Simulation summary

| Compound | System | Functional | Remark | Result |
|---|---|---|---|---|
| a-SiC:H with 42 at.% H (modeled as Si40C44H60) | reaction Si-C + NH3 → Si-NH2 + H-C of one molecule with one Si-C bond, at one 1.9 Å bond picked as typical, with the attacked Si bonded to 4 C, and the leaving C to 2 H and 2 Si at angles of 106°, 108° and 109° to the bond, at the transition state | r2SCAN+rVV10 | the glass is a bond-switching model | imaginary frequency (rest of the glass fixed) 478 1/cm; internuclear distance r between the attacked silicon and the leaving carbon 2.87 Å; Si–N distance (attacked atom to the molecule's N) 1.89 Å; distance between the N of the molecule and the transferred H 1.07 Å; separation between the departing carbon and the hydrogen being transferred 1.69 Å |
| amorphous hydrogenated silicon carbonitride (a-SiCN:H) containing 39 at.% hydrogen (Si36N22C28H54 model) | reaction Si-CH3 + HCl → Si-Cl + CH4 of one molecule with one Si-CH3 bond, at one 1.87 Å bond picked as typical, with the attacked Si bonded to 4 C, and the leaving C to 3 H and 1 Si at angles of 111°, 111° and 112° to the bond, at the transition state | r2SCAN+rVV10 | the glass is a bond-switching model; a higher saddle may lie on the way | imaginary frequency (rest of the glass fixed) 383 1/cm; internuclear distance r between the attacked silicon and the leaving carbon 2.15 Å; Si–Cl distance (attacked atom to the molecule's Cl) 3.76 Å; distance between the Cl of the molecule and the transferred H 1.86 Å; separation between the departing carbon and the hydrogen being transferred 1.24 Å |